Simulation summary

A15 Nb3Si, substitutional Mg on the Nb site (Mg_{Nb}), 1 in 24 | OFR2 | density of states N(E) averaged over approximately EF ± 0.4 eV: 0.910 states/eV per atom